Simulation summary

Compound, expt., Method, Long-wave birefringence by independent particles, Long-wave refractive index by independent particles
orthorhombic perovskite TiBaO3, "size of the birefringence = 0.115 (orthorhombic, single crystal, 273 K, n_a - n_b, orthorhombic axes, a polar), refractive index = 2.395 (orthorhombic, at 589 nm, least principal value)", "r²SCAN with independent particles and HSE06's gap, at long wavelengths", 0.066, 2.21